crystal	space group	functional	mean distance from the Cs site to its 8 nearest neighbours [Å]
monoclinic CsTiSe2	C2/c, No. 15	r2SCAN meta-GGA	3.859